DFT results

MgAg2Cu, (100) film, about 10 Å thick ({110} on the underlying tetragonal axes), with Au for the outermost Ag by GGA-PBEsol → calculated band gap 0.00 eV
SrAuZn3 (I4mm) by r2SCAN meta-GGA → calculated band gap 0.00 eV
SrMg2Zn2 (I4/mmm), (1 0 0) surface, 11.0 Å thick film by HSE06 hybrid DFT → calculated band gap 0.00 eV
Ba3CaTe2Se2 (Cmmm) by HSE06 hybrid DFT → calculated band gap 2.43 eV